Calculated properties

crystal  symmetry  method  result
monoclinic Ag₃ScZrTe₅  P2₁/m  r2SCAN+rVV10  calculated energy gap 0.00 eV
Ag2SnTe2S  Cmc21  r2SCAN+rVV10  magnetic moment 0.00 μB per atom
triclinic AgFeO(SeO₃)  P1  r2SCAN+U+rVV10  ΔHf -0.99 eV atom⁻¹
tetragonal BaMn₄N₃  P4/mmm  r2SCAN meta-GGA  crystallographic density Dx 6.22 g/cm^3; energy relative to competing phases 227 meV/atom; cohesive energy Ec 4.05 eV atom⁻¹; D(EF) 0.26 per eV per atom